DFT results

r2SCAN predicts that Rh₃Pt₂B₂ (C2/m) has a plasma frequency of 4.29 eV, a rms Fermi velocity of 3.21 ×10⁵ m/s, a resistivity times mean free path of 9.84 ×10⁻¹⁶ Ω m², a lowest plasma frequency of 3.23 eV, a highest plasma frequency of 5.51 eV and a resistivity times mean free path along best axis of 6.35 ×10⁻¹⁶ Ω m². r2SCAN predicts that Ti4CP2N (P-3m1) has a plasma frequency of 3.56 eV, a rms Fermi velocity of 3.77 ×10⁵ m/s, a resistivity times mean free path of 14.9 ×10⁻¹⁶ Ω m², a lowest plasma frequency of 2.98 eV, a highest plasma frequency of 3.82 eV and a resistivity times mean free path along best axis of 13.0 ×10⁻¹⁶ Ω m². r2SCAN predicts that LaMn₄Si₂ (P4₂/mnm) has a plasma frequency of 2.20 eV, a rms Fermi velocity of 2.76 ×10⁵ m/s, a resistivity times mean free path of 30.2 ×10⁻¹⁶ Ω m², a lowest plasma frequency of 2.06 eV, a highest plasma frequency of 2.45 eV and a resistivity times mean free path along best axis of 24.1 ×10⁻¹⁶ Ω m². r2SCAN predicts that Ta6Mo5Co (Immm) has a plasma frequency of 4.45 eV, a rms Fermi velocity of 4.80 ×10⁵ m/s, a resistivity times mean free path of 13.1 ×10⁻¹⁶ Ω m², a lowest plasma frequency of 3.92 eV, a highest plasma frequency of 4.97 eV and a resistivity times mean free path along best axis of 10.8 ×10⁻¹⁶ Ω m². r2SCAN predicts that Sr₂AgGe (Fm-3m) has a plasma frequency of 3.76 eV, a rms Fermi velocity of 4.60 ×10⁵ m/s and a resistivity times mean free path of 20.5 ×10⁻¹⁶ Ω m². r2SCAN predicts that FeNi12Sb3 (P4/mmm) has a plasma frequency of 2.99 eV, a rms Fermi velocity of 2.11 ×10⁵ m/s, a resistivity times mean free path of 13.9 ×10⁻¹⁶ Ω m², a lowest plasma frequency of 2.64 eV, a highest plasma frequency of 3.15 eV and a resistivity times mean free path along best axis of 12.4 ×10⁻¹⁶ Ω m². r2SCAN gives V₄Ge₂N (Pbam) a plasma frequency of 2.43 eV, a rms Fermi velocity of 2.42 ×10⁵ m/s, a resistivity times mean free path of 21.5 ×10⁻¹⁶ Ω m², a lowest plasma frequency of 1.94 eV, a highest plasma frequency of 3.12 eV and a resistivity times mean free path along best axis of 13.6 ×10⁻¹⁶ Ω m². r2SCAN predicts that Sc4TeS2 (Cmcm) has a plasma frequency of 2.35 eV, a rms Fermi velocity of 2.71 ×10⁵ m/s, a resistivity times mean free path of 26.2 ×10⁻¹⁶ Ω m², a lowest plasma frequency of 1.80 eV, a highest plasma frequency of 3.00 eV and a resistivity times mean free path along best axis of 17.0 ×10⁻¹⁶ Ω m².